Simulation summary

Q: What does RPBE//r2SCAN+rVV10 give for the etch step (*Si)2SiF2 + HCl(g) → (*Si)SiClF2 + *SiH (HCl breaking the Si-Si back bond; once the site has reacted with 1 F2) on silicon (100) surface in the 2×1 reconstruction with one fluorine atom at each end of every dimer (cell area 1.18 nm²) (remark: not checked against measurements)?
A: The reactant adsorption energy (negative if bound) is 0.21 eV and the energy of reaction (infinitely separated reactants to product) is -0.19 eV.

Q: What does r2SCAN+rVV10 give for the etch step (*O)3Si(CH3) + HF(g) → (*O)2SiF(CH3) + *OH (HF breaking the Si-O back bond) on a-SiO₂ with Si-CH₃ species at an areal density of 4.1 nm⁻² (initial d(Si-O) = 1.62, 1.64, 1.67 Å and d(Si-C) = 1.85 Å at the reacting Si, 1.62 Å bond broken, cell area 1.45 nm²) (remark: not checked against measurements; one patch of a glass that a learned potential made; one site of one small amorphous model)?
A: The reactant adsorption energy (negative if bound) is -0.43 eV and the energy change on forming the product from the separated reactants at the most favourable site identified is -2.15 eV.